- KLi2MnF6 (P2/m): r²SCAN+U (remark: the magnetic order is undecided) maximum magnetic moment on an individual atom 4.23 μ_B, μ$_{0M}$ 0.37 T, E(lowest non-FM order) − E(FM) 0.0 meV per magnetic atom
- GdCuGa$_{3}$ (I4mm): DFT (r2SCAN) (remark: the magnetic order is undecided) maximum magnetic moment on an individual atom 7.09 μ_B, μ$_{0M}$ 0.93 T, spin polarization ratio at the Fermi energy (absolute value) 15 %, E(lowest non-FM order) − E(FM) 1 meV per magnetic atom
- RbNb$_{2}$O$_{4}$ (Cmm2): DFT (r2SCAN) maximum magnetic moment on an individual atom 0.13 μ_B, μ$_{0M}$ 0.05 T, spin polarization ratio at the Fermi energy (absolute value) 67 %, E(lowest non-FM order) − E(FM) 12 meV per magnetic atom
- zirconium monobromide (ZrBr) (P-3m1): r²SCAN+rVV10 (remark: the magnetic order is undecided) maximum magnetic moment on an individual atom 0.08 μ_B, μ$_{0M}$ 0.03 T, spin polarization ratio at the Fermi energy (absolute value) 48 %, E(lowest non-FM order) − E(FM) 3 meV per magnetic atom
- perovskite MnVO$_{3}$: r²SCAN+U maximum magnetic moment on an individual atom 4.14 μ_B, μ$_{0M}$ 0.00 T, E(lowest non-FM order) − E(FM) -10 meV per magnetic atom
- rubidium hexafluoromanganate(IV) (Rb$_{2}$MnF$_{6}$) (P6$_{3}$mc): r²SCAN+U (remark: the magnetic order is undecided) maximum magnetic moment on an individual atom 2.50 μ_B, μ$_{0M}$ 0.24 T, E(lowest non-FM order) − E(FM) 0.0 meV per magnetic atom
- FeBe$_{5}$ (P-3m1): DFT (r2SCAN) maximum magnetic moment on an individual atom 2.37 μ_B, μ$_{0M}$ 0.50 T, spin polarization ratio at the Fermi energy (absolute value) 14 %, E(lowest non-FM order) − E(FM) 24 meV per magnetic atom
- LuFe$_{5}$Al$_{7}$ (Imm2): DFT (r2SCAN) maximum magnetic moment on an individual atom 2.67 μ_B, μ$_{0M}$ 0.65 T, spin polarization ratio at the Fermi energy (absolute value) 20 %, E(lowest non-FM order) − E(FM) 18 meV per magnetic atom